Calculated properties

When an Os_Al center in α-Al2O3 (#167) (charge +1, spin 1, about C1 symmetry, nucleus: O with 3 Al at 1.85 to 2.00 Å and 1 Os at 1.99 Å, 1.99 Å from the atom with the most spin) is calculated with DD-PBE0 on HSE06 geometries (remark: not fully relaxed; the sign means little, as η is near 1), the ¹⁷O nuclear quadrupole coupling e²Qq/h is 3.95 MHz.